HSE06 gives HfZr₂Zn₃ in P4/mmm a density of states within about 0.4 eV of the Fermi level of 0.282 states/eV per atom.
HISS+SOC predicts that the Ta₅Pd(101) surface in P4/mmm (12.4 Å thick) has a calculated band gap of 0.0 eV.
r2SCAN gives the Pd_Sn defect in SnS₂ in I4₁/amd (substitution level 1/8) a substitution energy of 0.6 eV.
HSE06 predicts that the Fe₂Sb₃(10-11) surface in R-3c (10.4 Å thick) has a density of states within about 0.2 eV of the Fermi level of 0.238 states/eV per atom, a spin polarisation near the Fermi level of 25.21 % and a largest spin moment on one atom of 2.988 μB.
r2SCAN predicts that the (010) surface of Ag3Cu4 in Cm (5.5 Å film) has a work function of 4.3 eV.
PBEsol predicts that the (110) surface of NiCuAl2 in Fm-3m (4.1 Å film) has a surface energy of 1.5 J/m².
PBEsol predicts that InGa₄P₂Sb₃ in R3m (remark: without LO-TO splitting) has a highest zone-center phonon of 347 cm⁻¹.
HSE06 predicts that the Hᵢ (q = 0) defect in Hf₂ZrCo₄Si₄ in Immm (vs. pure elements, 33 atoms/cell) (remark: doubtful: it includes the strain energy of another functional's geometry) has a formation energy of 0.1 eV.
HSE06 gives the V_Ti (q = 0) defect (6-fold site) in Ti₃InN₂ in P6₃/mmc (vs. pure elements, 48 atoms/cell) (remark: doubtful: it includes the strain energy of another functional's geometry) a formation energy of 3.1 eV.
HSE06 predicts that the RuCo₂Ni(11-20) surface in R3m (7.6 Å thick) has a calculated band gap of 0.0 eV.
r2SCAN gives Cs₂Rb₂TeSSe₄ in Cm a volume of 38 Å³ per atom.
PBEsol predicts that a neutral Si vacancy (site 11 of 11) in Sn2GeSi11 in Cm (42-atom cell) has a mean outward shift of the defect site's first shell of neighbours of -0.318 Å and a largest shift of a host atom of 0.637 Å.